Calculated properties

TlBa4Cu3O8 (space group I4/mmm) was studied in DFT (r2SCAN), where its total magnetic moment per atom equals 0.00 μ_B/atom.